compound  space group  functional  heat of formation [eV atom⁻¹]
Al-Sn compound Al3Sn  No. 221  r2SCAN meta-GGA  0.23
BeHgGe2As4  No. 121  r2SCAN meta-GGA  -0.09